{"compound": "Pd2AuCuSn4", "space_group": "P-3m1, No. 164", "system": "same cell size and shape as Co2AuCuSn4", "method": "PET-OMat-S (machine-learned potential)", "shear modulus (Hill average) [GPa]": 19.92, "Young's modulus (Hill average) [GPa]": 57.15, "elastic constant C11 [GPa]": 154.0, "elastic constant C12 [GPa]": 149.0, "elastic constant C13 [GPa]": 122.2, "elastic constant C33 [GPa]": 221.2}
{"compound": "VCuCd2", "space_group": "P4/mmm, No. 123", "system": "same cell size and shape as VCuGa2", "method": "N12", "remark": "doubtful: a control may not isolate what it is meant to, or may not be quite as described", "shear modulus (Hill average) [GPa]": 73.35, "Young's modulus (Hill average) [GPa]": 201.8, "elastic constant C11 [GPa]": 327.2, "elastic constant C12 [GPa]": 227.4, "elastic constant C13 [GPa]": 258.2, "elastic constant C33 [GPa]": 293.8}
{"compound": "La3Rh2ZnGa2", "space_group": "Cm, No. 8", "method": "PET-OMat-S (machine-learned potential)", "shear modulus (Hill average) [GPa]": 13.72, "Young's modulus (Hill average) [GPa]": 38.03, "highest zone-centre vibration of the computed cell [cm⁻¹]": 167.1, "energy relative to the Amm2 order [meV/atom]": -2.799, "Poisson's ratio (Hill average)": 0.386, "longitudinal speed of sound in a polycrystal [km/s]": 3.183}
{"compound": "Sc5IrIn4", "space_group": "P4/mmm", "method": "MACE-MPA-0 (machine-learned potential)", "shear modulus (Hill average) [GPa]": 35.97, "Young's modulus (Hill average) [GPa]": 92.29, "elastic constant C11 [GPa]": 111.5, "elastic constant C12 [GPa]": 38.12, "elastic constant C13 [GPa]": 62.10, "elastic constant C33 [GPa]": 89.65}
{"compound": "C5H4F2OS2", "space_group": "C2/c, No. 15", "method": "r2SCAN+D3(BJ)", "shear modulus (Hill average) [GPa]": 4.29, "Young's modulus (Hill average) [GPa]": 10.87, "Poisson's ratio (Hill average)": 0.267}
{"compound": "InAl3N3As", "space_group": "Cm, No. 8", "method": "PET-OMat-S (machine-learned potential)", "shear modulus (Hill average) [GPa]": 27.85, "Young's modulus (Hill average) [GPa]": 72.56, "Poisson's ratio (Hill average)": 0.302, "longitudinal speed of sound in a polycrystal [km/s]": 5.069, "transverse speed of sound in a polycrystal [km/s]": 2.697, "elastic Debye temperature [K]": 349.3}
{"compound": "KLaSSe", "space_group": "R3m, No. 160", "method": "MACE-MPA-0 (machine-learned potential)", "shear modulus (Hill average) [GPa]": 19.37, "Young's modulus (Hill average) [GPa]": 48.26, "elastic constant C11 [GPa]": 68.20, "elastic constant C12 [GPa]": 19.57, "elastic constant C13 [GPa]": 16.85, "elastic constant C33 [GPa]": 47.17}
{"compound": "Ga2Si2S7", "space_group": "C2/m, No. 12", "method": "r2SCAN", "shear modulus (Hill average) [GPa]": 21.70, "Young's modulus (Hill average) [GPa]": 57.59, "Poisson's ratio (Hill average)": 0.327, "longitudinal speed of sound in a polycrystal [km/s]": 5.375, "transverse speed of sound in a polycrystal [km/s]": 2.727}
{"compound": "WPd3", "space_group": "Pm-3n, No. 223", "system": "same cell size and shape as WNi3", "method": "EAM (force field)", "shear modulus (Hill average) [GPa]": 55.67, "Young's modulus (Hill average) [GPa]": 162.0, "elastic constant C11 [GPa]": 928.4, "elastic constant C12 [GPa]": 437.2, "elastic constant C44 [GPa]": 5.85, "Poisson's ratio (Hill average)": 0.455}
{"compound": "NbPd7", "space_group": "Fm-3m, No. 225", "system": "pressurized to 3 GPa", "method": "SevenNet-l3i5 (machine-learned potential)", "shear modulus (Hill average) [GPa]": 59.32, "Young's modulus (Hill average) [GPa]": 163.2, "elastic constant C11 [GPa]": 262.8, "elastic constant C12 [GPa]": 195.8, "elastic constant C44 [GPa]": 86.93, "Poisson's ratio (Hill average)": 0.375}
{"compound": "Zn2SnSiSb4", "space_group": "I-4, No. 82", "method": "PET-OMAD-S (machine-learned potential)", "shear modulus (Hill average) [GPa]": 25.40, "Young's modulus (Hill average) [GPa]": 65.33, "elastic constant C11 [GPa]": 72.86, "elastic constant C12 [GPa]": 40.02, "elastic constant C13 [GPa]": 39.79, "elastic constant C33 [GPa]": 73.24}
{"compound": "Sr6CTeCl6", "space_group": "P4/mmm, No. 123", "method": "WC", "shear modulus (Hill average) [GPa]": 18.92, "Young's modulus (Hill average) [GPa]": 48.11, "elastic constant C11 [GPa]": 86.50, "elastic constant C12 [GPa]": 8.72, "elastic constant C13 [GPa]": 10.21, "elastic constant C33 [GPa]": 84.53}
{"compound": "LaRhTl4Si2", "space_group": "P4/mmm, No. 123", "method": "r2SCAN", "shear modulus (Hill average) [GPa]": 13.11, "Young's modulus (Hill average) [GPa]": 36.75, "elastic constant C11 [GPa]": 77.60, "elastic constant C12 [GPa]": 69.05, "elastic constant C13 [GPa]": 50.94, "elastic constant C33 [GPa]": 71.39}
{"compound": "GdTlS2", "space_group": "R-3m", "method": "r2SCAN", "shear modulus (Hill average) [GPa]": 27.45, "Young's modulus (Hill average) [GPa]": 69.07, "elastic constant C11 [GPa]": 88.73, "elastic constant C12 [GPa]": 24.76, "elastic constant C13 [GPa]": 29.94, "elastic constant C33 [GPa]": 81.81}
{"compound": "ZnGaAlSe3Te", "space_group": "P1, No. 1", "method": "SevenNet-l3i5 (machine-learned potential)", "shear modulus (Hill average) [GPa]": 18.75, "Young's modulus (Hill average) [GPa]": 47.65, "Poisson's ratio (Hill average)": 0.271, "longitudinal speed of sound in a polycrystal [km/s]": 3.575, "transverse speed of sound in a polycrystal [km/s]": 2.004, "elastic Debye temperature [K]": 222.0}
{"compound": "Ti5In3", "space_group": "Cmmm", "system": "on the lattice of Ti5Mg3", "method": "PET-MAD-S 1.6 (machine-learned potential)", "shear modulus (Hill average) [GPa]": 39.38, "Young's modulus (Hill average) [GPa]": 103.7, "Poisson's ratio (Hill average)": 0.317, "longitudinal speed of sound in a polycrystal [km/s]": 4.738, "transverse speed of sound in a polycrystal [km/s]": 2.454, "elastic Debye temperature [K]": 309.1}
{"compound": "Co2SbO6", "space_group": "P-31m, No. 162", "method": "PET-OMat-S (machine-learned potential)", "shear modulus (Hill average) [GPa]": 108.4, "Young's modulus (Hill average) [GPa]": 275.9, "elastic constant C11 [GPa]": 337.2, "elastic constant C12 [GPa]": 137.0, "elastic constant C13 [GPa]": 147.3, "elastic constant C33 [GPa]": 288.7}
{"compound": "SrRh2O6", "space_group": "P-31m, No. 162", "method": "MACE-MPA-0 (machine-learned potential)", "shear modulus (Hill average) [GPa]": 31.21, "Young's modulus (Hill average) [GPa]": 83.02, "elastic constant C11 [GPa]": 166.8, "elastic constant C12 [GPa]": 79.26, "elastic constant C13 [GPa]": 49.97, "elastic constant C33 [GPa]": 90.10}
{"compound": "Sc4Bi2PSe", "space_group": "P4/mmm, No. 123", "method": "PET-OMat-S (machine-learned potential)", "shear modulus (Hill average) [GPa]": 38.31, "Young's modulus (Hill average) [GPa]": 97.10, "elastic constant C11 [GPa]": 160.6, "elastic constant C12 [GPa]": 24.06, "elastic constant C13 [GPa]": 23.62, "elastic constant C33 [GPa]": 162.7}
{"compound": "Ni4Au5", "space_group": "I4/mmm, No. 139", "method": "EAM (force field)", "shear modulus (Hill average) [GPa]": 34.23, "Young's modulus (Hill average) [GPa]": 95.20, "elastic constant C11 [GPa]": 201.4, "elastic constant C12 [GPa]": 104.8, "elastic constant C13 [GPa]": 134.7, "elastic constant C33 [GPa]": 155.7}
{"compound": "LaAgGa2Al", "space_group": "I-4m2", "method": "PET-OMat-S (machine-learned potential)", "shear modulus (Hill average) [GPa]": 43.60, "Young's modulus (Hill average) [GPa]": 109.3, "elastic constant C11 [GPa]": 124.5, "elastic constant C12 [GPa]": 37.17, "elastic constant C13 [GPa]": 54.31, "elastic constant C33 [GPa]": 127.9}
{"compound": "Cd2Zn2SeTe3", "space_group": "Amm2, No. 38", "method": "Stillinger-Weber (force field)", "shear modulus (Hill average) [GPa]": 23.02, "Young's modulus (Hill average) [GPa]": 60.21, "highest zone-centre vibration of the computed cell [cm⁻¹]": 289.3, "energy relative to the Fmm2 order [meV/atom]": 8.637, "Poisson's ratio (Hill average)": 0.308, "longitudinal speed of sound in a polycrystal [km/s]": 3.797}
{"compound": "NaCaSbCl6", "space_group": "P312, No. 149", "method": "PBEsol", "shear modulus (Hill average) [GPa]": 7.40, "Young's modulus (Hill average) [GPa]": 19.59, "elastic constant C11 [GPa]": 35.25, "elastic constant C12 [GPa]": 19.42, "elastic constant C13 [GPa]": 12.10}
{"compound": "Cs3K2AuP2", "space_group": "R-3m, No. 166", "method": "PET-OMat-S (machine-learned potential)", "shear modulus (Hill average) [GPa]": 7.41, "Young's modulus (Hill average) [GPa]": 19.44, "elastic constant C11 [GPa]": 27.99, "elastic constant C12 [GPa]": 13.25, "elastic constant C13 [GPa]": 8.00, "elastic constant C33 [GPa]": 40.45}
{"compound": "Al5P2As3", "space_group": "Imm2, No. 44", "method": "MACE-MPA-0 (machine-learned potential)", "shear modulus (Hill average) [GPa]": 38.64, "Young's modulus (Hill average) [GPa]": 101.2, "Poisson's ratio (Hill average)": 0.309, "Vickers hardness (empirical estimate) [GPa]": 5.835, "longitudinal speed of sound in a polycrystal [km/s]": 6.668, "transverse speed of sound in a polycrystal [km/s]": 3.503}
{"compound": "In2SeS", "space_group": "P2/m", "method": "PET-MAD-S 1.6 (machine-learned potential)", "remark": "doubtful: it relaxed to a cell whose proportions differ from the given one's by over 8%", "shear modulus (Hill average) [GPa]": 19.62, "Young's modulus (Hill average) [GPa]": 48.35, "Poisson's ratio (Hill average)": 0.232, "longitudinal speed of sound in a polycrystal [km/s]": 3.222, "transverse speed of sound in a polycrystal [km/s]": 1.903, "elastic Debye temperature [K]": 211.6}
{"compound": "Lu2C2N4O", "space_group": "C2/c, No. 15", "method": "MACE-MPA-0 (machine-learned potential)", "shear modulus (Hill average) [GPa]": 39.73, "Young's modulus (Hill average) [GPa]": 108.9, "Poisson's ratio (Hill average)": 0.371, "longitudinal speed of sound in a polycrystal [km/s]": 5.263, "transverse speed of sound in a polycrystal [km/s]": 2.382, "elastic Debye temperature [K]": 351.7}
{"compound": "Fe5Pt4Ni", "space_group": "Pmmm, No. 47", "method": "MACE-MPA-0 (machine-learned potential)", "shear modulus (Hill average) [GPa]": 78.90, "Young's modulus (Hill average) [GPa]": 208.6, "Poisson's ratio (Hill average)": 0.322, "longitudinal speed of sound in a polycrystal [km/s]": 4.688, "transverse speed of sound in a polycrystal [km/s]": 2.404, "elastic Debye temperature [K]": 335.8}
{"compound": "Ti2W2C3", "space_group": "R3m, No. 160", "method": "MACE-MPA-0 (machine-learned potential)", "shear modulus (Hill average) [GPa]": 84.22, "Young's modulus (Hill average) [GPa]": 227.5, "elastic constant C11 [GPa]": 453.9, "elastic constant C12 [GPa]": 182.8, "elastic constant C13 [GPa]": 154.6, "elastic constant C33 [GPa]": 403.3}
{"compound": "RuIr6Ag3", "space_group": "P3m1, No. 156", "method": "MACE-MPA-0 (machine-learned potential)", "shear modulus (Hill average) [GPa]": 79.27, "Young's modulus (Hill average) [GPa]": 212.6, "elastic constant C11 [GPa]": 440.6, "elastic constant C12 [GPa]": 189.1, "elastic constant C13 [GPa]": 122.0, "elastic constant C33 [GPa]": 309.6}
{"compound": "CO2 (carbon dioxide)", "space_group": "P42/mnm, No. 136", "method": "r2SCAN+D3(BJ)", "shear modulus (Hill average) [GPa]": 5.21, "Young's modulus (Hill average) [GPa]": 13.43, "elastic constant C11 [GPa]": 11.55, "elastic constant C12 [GPa]": 8.82, "elastic constant C13 [GPa]": 9.74, "experiment": "CO2 (solid, Pa-3): Young's modulus = 13.12 GPa (80 K)"}
{"compound": "FePtAs6", "space_group": "C2/m, No. 12", "method": "PET-OMat-S (machine-learned potential)", "shear modulus (Hill average) [GPa]": 75.65, "Young's modulus (Hill average) [GPa]": 186.3, "Poisson's ratio (Hill average)": 0.232, "longitudinal speed of sound in a polycrystal [km/s]": 5.322, "transverse speed of sound in a polycrystal [km/s]": 3.146, "elastic Debye temperature [K]": 388.7}